First-principles data

tetragonal La2 O1 Sb1 (space group P4/nmm, tetragonal), 121Sb Mössbauer effect | r²SCAN+rVV10 | antimony isomer shift referenced to InSb: 1.45 mm/s | nuclear quadrupole coupling constant of antimony: 0.29 mm/s | electric field gradient (EFG) Vzz at antimony nuclei: -0.66 ×10²¹ V/m² | asymmetry parameter η of the Sb EFG tensor: 0.00
T′-praseodymium cuprate (space group I4/mmm, tetragonal) | r²SCAN+U | electric field gradient (EFG) Vzz at copper nuclei: -6.19 ×10²¹ V/m² | asymmetry parameter η of the Cu EFG tensor: 0.00 | absolute value of the nuclear quadrupole coupling constant of copper: 32.9 MHz | highest ν_NQR(Cu): 16.5 MHz
orthorhombic Sn2 Ti8 W1 (space group Immm, orthorhombic) | r²SCAN | E_f: -0.17 eV per atom
Ba2CaSn2Sb4 (space group C2/m) | r²SCAN+rVV10 | G-modulus: 12.3 GPa | Young modulus: 32.4 GPa | Poisson's ratio ν: 0.32 | calculated density: 5.67 g/cc | modulus of hydrostatic compression: 28.0 GPa | universal elastic anisotropy (AU): 1.4
monoclinic Br2 I4 Rb2 Th1 (space group C2/m, monoclinic) | r²SCAN+rVV10 | rubidium 4p occupation number per atom: 6.0 | occupied Rb 4p band centre relative to the VBM: -10.03 eV | thorium 6d occupation number per atom: 2.3 | thorium 5f occupation number per atom: 0.7 | occupied Th 5f band centre relative to the VBM: -0.92 eV | iodine 5p occupation number per atom: 5.4
monoclinic Cl1 Ge1 S1 (space group Cm, monoclinic) | r²SCAN+rVV10 | calculated band gap: 1.82 eV
monoclinic Ge2 Pa1 Te6 Tl3 (space group C2/m, monoclinic) | r²SCAN+rVV10 | electron mass 5° off the c-axis: 9.6 m_e | electron effective mass me* along the b direction: 13 m_e | conduction-band effective mass 5° off the bc-plane normal: 14 m_e
tetragonal Ca1 P1 Pt3 (space group I4mm, tetragonal) | r²SCAN | unscreened Drude plasma energy: 3.88 eV | minimum unscreened ħω_p over polarizations: 3.44 eV | ħω of the lowest plasmon: 15.08 eV | −ε′/ε″ (633 nm): 0.14 | αs (opaque sample): 44 % | VLT (10 nm film): 28 %
rhombohedral Cr1 Re3 Sc2 (space group R-3m, rhombohedral) | r²SCAN | nearest-neighbour Re–Re distance: 2.60 angstrom | minimum chromium–rhenium bond distance d_min: 2.63 angstrom | minimum scandium–chromium bond distance d_min: 3.05 angstrom
TaNiRhPt (space group I-4m2) | r²SCAN | interband contribution to ε2 at 3 eV: 26 | interband contribution to ε2 at 5 eV: 9.6
monoclinic Al2 Ga5 Mg5 (space group C2/m, monoclinic) | r²SCAN | average Bader volume per Mg atom: 7.1 Å³ | average Bader volume per Ga atom: 30.9 Å³ | average Bader volume per Al atom: 18.0 Å³
Zn2NiTa2O8 (space group C2/c) | HSE06 | calculated minimum direct band gap: 5.10 eV | bandgap calculated with spin–orbit coupling (SOC): 4.74 eV
monoclinic Ba3 Ir1 Zn1 (space group P2_1/m, monoclinic) | r²SCAN+rVV10 | minimum iridium–zinc bond distance d_min: 2.50 angstrom | minimum barium–iridium bond distance d_min: 3.03 angstrom
trigonal Ba1 Bi2 Mg2 (space group P-3m1, trigonal) | HSE06 | calculated minimum direct band gap: 1.12 eV | bandgap calculated with spin–orbit coupling (SOC): 0.48 eV | calculated minimum direct band gap with spin-orbit coupling: 0.48 eV
hexagonal Co6 Fe1 Zn1 (space group P-6m2, hexagonal) | r²SCAN | calculated band gap: 0.00 eV
monoclinic stannous sulfate (SnSO4) (space group P2_1/c, monoclinic) | r²SCAN + SOC | SOC-induced valence-band spin splitting: 0.00 meV | α (VB spin splitting): 0.00 eV Å | CB spin splitting: 0.00 meV | conduction-band spin-splitting coefficient α: 0.00 eV Å
monoclinic Cd1 Cl6 K1 Mn1 (space group C2/c, monoclinic) | r²SCAN+U+rVV10 | potassium 3p occupation number per atom: 6.0 | occupied K 3p band centre relative to the VBM: -11.63 eV | cadmium 4d occupation number per atom: 10 | occupied Cd 4d band centre relative to the VBM: -6.85 eV | manganese 3d occupation number per atom: 5.0 | occupied Mn 3d band centre relative to the VBM: -3.72 eV
monoclinic Ag3 P1 S3 (space group C2/c, monoclinic) | r²SCAN | calculated band gap: 1.83 eV
monoclinic Ag1 Sc4 (space group C2/m, monoclinic) | r²SCAN | electric field gradient (EFG) Vzz at silver nuclei: -4.31 ×10²¹ V/m² | asymmetry parameter η of the Ag EFG tensor: 0.52
BaMg2InSn (space group P4/nmm) | r²SCAN | G-modulus: 24.9 GPa | Young modulus: 61.6 GPa | Poisson's ratio ν: 0.24 | calculated density: 4.76 g/cc | modulus of hydrostatic compression: 38.7 GPa | universal elastic anisotropy (AU): 0.03
tetragonal As4 Nb5 (space group I4/m, tetragonal) | r²SCAN (remark: metallic, and in good metals electrons carry most of the heat) | B/G: 1.74 | longitudinal sound velocity: 5.25 km s⁻¹ | shear sound velocity: 3.00 km s⁻¹ | average sound velocity: 3.33 km s⁻¹ | Debye temp.: 372 K | minimum lattice thermal conductivity: 0.88 W/m-K
monoclinic B2 H2 In2 Na2 O18 P4 (space group P2_1/c, monoclinic) | r²SCAN | G-modulus: 38.3 GPa | Young modulus: 96.7 GPa | Poisson's ratio ν: 0.26 | calculated density: 3.53 g/cc | modulus of hydrostatic compression: 66.7 GPa | universal elastic anisotropy (AU): 0.24; vs observed: B2 H2 In2 Na2 O18 P4 (monoclinic): density 3.513 g/cm³ (calculated from X-ray cell)
LiYbAlCl6 (space group P-31c) | HSE06 | calculated minimum direct band gap: 3.39 eV | bandgap calculated with spin–orbit coupling (SOC): 2.75 eV | calculated minimum direct band gap with spin-orbit coupling: 2.75 eV
rhombohedral Cu3 F3 O4 P1 (space group R3, rhombohedral) | r²SCAN shifted to the HSE06 gap | threshold energy for direct absorption of 1 per micrometer: 4.03 eV | calculated onset energy in excess of the band gap Eg: 0.00 eV | threshold energy for direct absorption of 10 per micrometer: 4.08 eV | optical absorption coefficient for vertical transitions at a wavelength of 589 nm: 0.00 per μm | ideal solar conversion efficiency of a 0.5 micron thick PV cell without phonon-assisted absorption: 0.0 %
monoclinic Au1 Sc4 Se3 (space group P2/c, monoclinic) | r²SCAN | gold 5d occupation number per atom: 9.5 | centre of gravity of the occupied Au 5d states with respect to the Fermi energy: -5.42 eV | scandium 3d occupation number per atom: 1.9 | centre of gravity of the occupied Sc 3d states with respect to the Fermi energy: -2.79 eV | selenium 4p occupation number per atom: 4.8 | centre of gravity of the occupied Se 4p states with respect to the Fermi energy: -4.89 eV
orthorhombic Al1 Sr1 Zn1 (space group Cmce, orthorhombic) | r²SCAN | reflectance trough wavelength: 480 nm | dip reflectance: 23 %
cubic ordered In0.875Al0.125Sb (space group F-43m, cubic) | r²SCAN+rVV10 | indium 5s occupation number per atom: 1.1 | occupied In 5s band centre relative to the VBM: -5.95 eV | indium 5p occupation number per atom: 1.9 | aluminum 3p occupation number per atom: 1.9 | antimony 5s occupation number per atom: 1.5 | occupied Sb 5s band centre relative to the VBM: -9.37 eV
hexagonal Ga3 In3 Sn1 (space group P6_3/m, hexagonal) | r²SCAN | nearest-neighbour Ga–Ga distance: 2.82 angstrom | minimum indium–gallium bond distance d_min: 3.01 angstrom | minimum indium–tin bond distance d_min: 3.21 angstrom
C16H14Cl2CuN4S2 (space group P21/c) | r²SCAN+rVV10 | effective density of states in the valence band at 300 K: 2.6e+20 cm^-3 | energy offset ΔE to the next same-spin valence band: 0.00 eV | energy offset to the valence-band maximum of the other spin channel: 0.47 eV
orthorhombic O6 Os1 Rb1 Sb1 (space group Imma, orthorhombic) | r²SCAN | maximum sphere-projected spin moment: 0.73 Bohr magnetons | avg. spin splitting (VBM − 1 eV to VBM): 0.030 eV | mean spin splitting ⟨ΔEs⟩ of the empty bands (lowest 1 eV): 0.070 eV | maximum spin polarisation of the current: 62 %
MgNiPt4Ga2 (space group P4/mmm) | r²SCAN | minimum nickel–platinum bond distance d_min: 2.65 angstrom | minimum platinum–gallium bond distance d_min: 2.65 angstrom | minimum magnesium–platinum bond distance d_min: 2.70 angstrom
CuCr4S8 (space group F-43m) | r²SCAN + SOC | copper orbital moment m_orb for S ∥ a: 0.020 Bohr magnetons | chromium orbital moment m_orb for S ∥ a: -0.020 Bohr magnetons